First-principles data

A molybdenum substitutional on indium (Mo$_\text{In}$) in InN (in the q = +3 charge state) was studied in DFT-PBEsol (remark: from a small supercell, whose images affect the defect strongly; the host's gap nearly or wholly closes in this functional), where its Mo–N stretching force constant for the nearest N atom equals 17.0 eV/Å² and its k$_{stretch}$(Mo–N) for the 2nd–4th closest N atoms to Mo equals 15.5 eV/Å².